First-principles data

At the r2SCAN+rVV10 level, La4 Se8 Sr3 (space group C2/m) shows an E_f of -2.29 eV per atom.
According to r2SCAN+U+rVV10, Cl6 Mg1 Mn1 Tl1 (space group P-3) has an E_f of -1.54 eV per atom.
According to r2SCAN+rVV10, Rb3 Te6 Th2 Y1 (space group C2/m) has an E_f of -1.46 eV per atom.
According to r²SCAN, O13 Se3 Sr2 V2 (space group P2_1/c) has an E_f of -2.02 eV per atom.
At the r²SCAN level, Ir2 Mg1 W1 (space group P4/mmm) shows an E_f of -0.38 eV per atom.
According to r²SCAN, HfTiGe4 (space group Amm2) has an E_f of -0.44 eV per atom.
At the r2SCAN+U level, O6 Sn1 Sr2 V1 (space group P2_1/c) shows an E_f of -2.73 eV per atom.
According to r²SCAN, Ge2 Nb5 Sb1 (space group I4/mcm) has an E_f of -0.46 eV per atom.